Formula & Space group & Theory & Volume [Å³/atom] \\
\hline
TiCo & P$\bar{6}$m2, no. 187 & DFT (PBE) & 13.6 \\